DFT results

Task: estimate the B3LYP-D4/C-PCM result for the first activated complex formed as H3PO4 breaks the Si–N bond of Si(OH)3–NHSiH3 (a cluster mimicking silicon nitride) in aqueous medium (2 further explicit waters, etchant at 1 mol/L, associative path; at this point: Si-O forms).
Answer: length of the Si–N bond to the leaving group 1.850 Å, imaginary frequency (absolute value) 38 1/cm, silicon–oxygen separation along the forming bond 2.701 Å and ∠(incoming group···central atom–leaving group) 172 °

Task: estimate the PBEsol on HSE06 geometries result for a nearest-neighbor Si_Hf–W_Hf pair in monoclinic HfO2 in P21/c (charge +1, spin 1/2, about C1 symmetry, nucleus: W with 7 O at 1.91 to 2.22 Å, part of the defect and with the most spin) (remark: transition-metal guests' couplings missed their lab check; much of the isotropic part may be the PAW potential's error; the PAW potential made test molecules' isotropic parts too large; the orbital term is left out, and may be large; the isotropic part lacks core polarization).
Answer: ¹⁸³W Fermi contact coupling a_iso -110 MHz

Task: estimate the DFT-HSE06 result for N on O's site next to Ti on Mg's site in MgO in Fm-3m (charge +2, spin 1/2, about C2v symmetry, nucleus: O with 6 Mg at 2.05 to 2.11 Å, 3.05 Å from the atom with the most spin, mean of 4 alike).
Answer: isotropic hyperfine parameter a for ¹⁷O -0.21 MHz, ¹⁷O anisotropic hfi parameter (A∥ − a)/2 -1.39 MHz, C_Q(¹⁷O) 0.17 MHz, quadrupole asymmetry parameter 0.60, ∫(ρ↑ − ρ↓) dV over the atom's Voronoi cell 0.006 electrons and p contribution to the site's PAW-sphere spin magnetisation 0.005 electrons

Q: What does HSE06 ΔSCF on r2SCAN geometries give for a hydroxyl's O at interstitial H (charge -1; with two electrons trapped on metals) in amorphous InGaZnO_x (In/Ga/Zn molar ratio 5/1/3) (remark: a learned potential made the glass; most sites may ionize in a larger cell; some sites aren't minima in HSE06; most sites include a lasting rearrangement of the glass; most sites are probably less stable than at charge +1)?
A: The 1σ spread of the O 1s core-level binding-energy shift over 26 sites is 0.47 eV.

Q: What does r2SCAN+rVV10 give for the reaction Y-O-H* + SiH(NMe2)3 → Y-O-SiH(NMe2)2* + HNMe2 (next cycle's ligand exchange; following O-H* + YCp3 → O-Y(C5H5)2* + CpH and then O-Y(C5H5)2* + H2O → O-Y(C5H5)(OH)* + CpH and then O-Y(C5H5)(OH)* + H2O → O-Y(OH)2* + CpH; the grafted Y is bonded to three O and one OH of the surface) on OH-terminated α-cristobalite SiO2(101) with 4.9 OH nm⁻² as single silanols (1.63 nm² supercell) (remark: a surface group had already gained or lost an atom, unlike in the equation; the reference surface relaxed to a lower form; the starting fragment isn't quite the equation's; charges from the smooth valence density)?
A: The QTAIM charge on the reacting O atom at the transition state is -1.48 e, the QTAIM charge on the reacting H atom at the transition state is 0.60 e, the QTAIM charge on the reacting Si atom at the transition state is 3.04 e and the QTAIM charge on the reacting N atom at the transition state is -1.42 e.

Q: What does DFT-HSE06 give for a nearest-neighbor Sc_Ga–N_i pair in wurtzite GaN (charge 0, spin 1/2, about C1 symmetry, nucleus: Ga with 4 N at 1.91 to 1.96 Å, 4.39 Å from the atom with the most spin) (remark: the isotropic part lacks core polarization)?
A: The Fermi contact term for ⁶⁹Ga is 11.2 MHz and the ⁶⁹Ga anisotropic hyperfine parameter b (A∥ = a + 2b) is 1.44 MHz.

Task: estimate the DFT-r2SCAN result for an O atom (bonded to 1 In, 1 Ga and 2 Zn at 1.87 to 2.24 Å) in amorphous InGaZnO4 quenched at 3 K/ps (defect-free, melt-quenched sample 6) (remark: such values missed their lab check; a learned potential made the glass).
Answer: ¹⁷O C_Q -2.74 MHz and η (EFG) 0.67

Task: estimate the PBEsol ΔSCF on HSE06 geometries result for an O atom (bonded to 3 Si at 1.82 to 1.90 Å; 2.6 Å from the defect's centre; 0.4 Å into the 4H-SiC from the interface at the C face (000-1) of 4H-SiC) at a Si vacancy (charge +2; 1.4 Å into the 4H-SiC from the interface at the C face (000-1) of 4H-SiC) in a stack of SiO2 on the polar faces of 4H-SiC (remark: atoms' shifts narrowly missed their lab check; one small model of the interface; atoms move off their sites; includes this model's interface dipole).
Answer: ΔE_B(O 1s) referenced to the average line position inside the a-SiO2 layer without the defect 1.81 eV, O 1s core-level shift in the initial-state approximation, relative to the average for atoms inside the amorphous SiO2 in the absence of the defect 3.21 eV and ΔBE(O 1s), final-state component, w.r.t. avg. BE inside defect-free a-SiO2 -1.40 eV

Task: estimate the one-shot HSE06 on r2SCAN+rVV10 orbitals and geometries result for a free-standing (011) film of 8 cation layers cut from antipolar orthorhombic (Pbca) ZrO2 (indexed on a 10.1 × 5.3 × 5.1 Å cell, with 6 H2O taken up on each face per 74 Å² cell) (remark: the same calculation in r2SCAN+rVV10 missed its lab check).
Answer: surface energy (mean of both faces, relative to the crystal and free H2O at 0 K) -0.07 J/m²

Task: estimate the LAK ΔSCF on r2SCAN geometries result for a Ga atom (with a share of the trapped electrons; neighbours O at 1.90, 1.93 and 1.95 Å; nearest metal Ga at 2.41 Å; 3.92 Å from the defect) at interstitial H (charge -1; as a hydroxyl; nearest metals Zn at 2.5 Å, Ga at 2.5 Å, Ga at 2.6 Å, Ga at 2.6 Å and Ga at 2.8 Å) in amorphous GaZnO_x (Ga/Zn = 5/1) (remark: not checked against measurements; a learned potential made the glass; metals trap two of the electrons; without the cell's charged background, about 0.2 eV higher per unit of positive charge).
Answer: gallium 2p core-level binding energy minus its mean value in the film without defects -0.27 eV

Task: estimate the ωB97M-V/C-PCM//B3LYP-D4 result for the wet-etch scission of the Si-O linkage of the low-k or silane-monolayer model cluster Si(C(CH3)3)(OH)2-OSiH3 by HF2⁻ (3 extra explicit H2O, [etchant] = 1 M, associative pathway) (remark: this method missed its lab check; the change with temperature is unreliable).
Answer: log10 of the reaction rate per bond in 1/s from the Eyring equation at 80 °C with 1 M etchant 0.8

Q: What does harmonic transition-state theory on rev-vdW-DF2 give for hydrogen loss from adsorbed cyclo[CCHCH2CHCHCHCHCH] forming cyclo[CCCH2CHCHCHCHCH]* and H* on Al/Cu-terminated θ-CuAl2(101) (remark: this method missed its lab check on barriers)?
A: The log10 of the rate constant of the forward reaction in s⁻¹ at 200 °C is 2.8, the log10 of the rate constant of the forward reaction in s⁻¹ at 300 °C is 4.6, the log10 of the rate constant of the forward reaction in s⁻¹ at 400 °C is 5.9 and the log10 of the site-normalized backward rate constant in s⁻¹ at unit coverages, 300 °C is 4.6.

Task: estimate the DFT-r2SCAN result for I_i in cubic Ni-Al compound NiAl in Pm-3m (secondary low-energy I kick-out site at Al, 8 Ni + 7 Al nearest neighbours, ejected Al relocated to an Ni site, distorted Ni sublattice, 0.19 Å off nearest ideal Al site) (remark: not checked against measurements; the lowest interstitial has a host atom off its site, which may take a high barrier to reach; the small cell strains the interstitial, raising its energy).
Answer: ΔE vs. r2SCAN ground-state site (I coordinated by 9 Ni + 6 Al, one Al relocated to the Ni sublattice, off-site host Ni), excl. ZPE 0.16 eV

Task: estimate the r2SCAN with half a core hole result for an O atom (of a hydroxyl; neighbours Ga at 1.90 Å (which has 4 O), Zn at 2.08 Å (4 O), Zn at 2.26 Å (5 O); H at 1.012 Å; 1.01 Å from the defect) at interstitial H (charge +1; as a hydroxyl; nearest metals Ga at 2.4 Å, Zn at 2.4 Å, Zn at 2.5 Å, Ga at 2.6 Å and Zn at 2.7 Å) in amorphous GaZnO_x (Ga/Zn = 1/5) (remark: such values missed their lab check; a learned potential made the glass).
Answer: oxygen K-edge absorption threshold shift ΔE relative to the same atom in the absence of the defect 1.94 eV and O K-edge absorption centroid shift relative to the same atom without the defect 1.45 eV

Q: What does HISS give for interstitial H near the interface of orthorhombic HfO2(100) on amorphous SiO2 (6.4 Å into the amorphous SiO2 from interface 1, bonded to 1 O at charge +1, bonded to 1 Si at charge -1) (remark: one site in one model; a metastable level in HSE06; the H stays a proton, with its electrons on the stack's own atoms; its depth differs with its charge; the same calculation in HSE06 missed its lab check)?
A: The defect charge transition energy (0/-1) above the valence band edge of orthorhombic HfO2 is 4.49 eV.

Task: estimate the r2SCAN on HSE06 geometries result for a nearest-neighbor Ga_Al–Ge_Al pair in wurtzite AlN in P63mc (charge 0, spin 1/2, about Cs symmetry, nucleus: N with 4 Al at 1.88 to 1.89 Å, 4.8 Å from the atom with the most spin) (remark: this charge is never the stable one; rough, as it's sensitive to the k-mesh; in a test radical the isotropic part was over 25% off the all-electron value).
Answer: ¹⁴N isotropic hyperfine coupling constant 9.57 MHz and axial part b of the ¹⁴N hyperfine interaction (A∥ = a_iso + 2b) 0.35 MHz

Q: What does DFT-HSE06 give for Zr_Sn in tetragonal rutile SnO2 (ground-state configuration in each charge state) (remark: not checked against measurements)?
A: The minimum principal component of the elastic dipole tensor for q = 0 (positive = expansive) is 2.3 eV, the middle principal value of the elastic dipole tensor P_ij at q = 0 (positive = expands the crystal) is 3.9 eV and the largest principal value of the elastic dipole tensor in charge state 0 (positive for lattice expansion) is 4.1 eV.

Task: estimate the ωB97X-D3(BJ) result for gaseous Co(CH3NC(CH3)NCH2)(Me-amd) (Me-amd: N,N'-dimethylacetamidinate) (remark: spin-contaminated).
Answer: electric dipole magnitude 1.82 D

Task: estimate the r2SCAN+rVV10 result for an adsorbed Co monomer at a type-B step (triangular microfacet) on Ag(111) (remark: this method missed its lab check on barriers).
Answer: upper-terrace diffusion barrier (hopping) 0.057 eV, hopping activation energy along the base of the step 0.345 eV, E_hop for descent over the step (from the upper edge) 0.492 eV, E_ES (hopping), descent saddle relative to terrace saddle 0.432 eV, E_a for step descent by exchange (initial state at the upper step edge) 0.087 eV and saddle-point energy for step descent by exchange relative to the terrace-diffusion saddle point 0.027 eV

Q: What does DD-r2SCAN + one-dimensional multiphonon theory with HSE06 coupling give for a nearest-neighbor As_Si–H_i pair in 4H-SiC (quasi-cubic (k) Si site, total magnetic moment 1 μB for q = +1 and 0 μB for q = 0, metastable configuration for q = +1) (remark: one charge is never the lowest (negative U); such values missed their lab check badly, and real capture can be far faster)?
A: The σ_p(T = 300 K) for direct multiphonon capture of a hole at a defect of charge 0 is 1.8e-16 cm².

Task: estimate the rev-vdW-DF2 result for an ordered monolayer of the amine C4H11N (R-NH2 → RNH2*, R = butyl) on bare tetragonal SrTiO3(001), TiO2-ended (4.95 molecules per nm², 3 per cell) (remark: this kind of calculation missed its lab check).
Answer: monolayer thickness d between the uppermost atoms of the uncoated substrate and of the molecules, neglecting H 6.7 Å

Q: What does B3LYP-D4/C-PCM give for the first intermediate in the aqueous cleavage of the Sn-O bond of Sn(OH)3-OIn(OH)2(H2O) (a cluster model of an oxide of In, Ga, Zn or Sn, such as IGZO or ITO) by HF with H3O⁺ (3 further explicit waters, etchant at 1 mol/L, its parts already together, a path on which the metal first binds the new group; at this point: with the bond whole and a new group other than water on the metal)?
A: The length of the Sn–O bond to the leaving group is 2.145 Å, the Sn–F bond distance (new bond) is 2.039 Å and the bond angle between the newly attached and departing groups is 86 °.

Q: What does r2SCAN+rVV10 give for W(110) slab, initially bare, with N surface coverage of 14.2 atoms per square nanometre (0.85 nm² surface cell) (remark: a rebuilt layer, which a real surface needn't reach; this method missed its lab check on level shifts)?
A: The vacuum level relative to the Fermi level is 4.85 eV and the work function change relative to the unmodified surface is -0.08 eV.

Task: estimate the rev-vdW-DF2 result for an adlayer of RhCp on Rh(100) (1.82 nm² cell) (remark: at best metastable in rev-vdW-DF2).
Answer: work function for an areal density of 4.4 adsorbates per nm² 3.85 eV and Bader net charge per adsorbed species (mean) at 4.4/nm² -0.05 e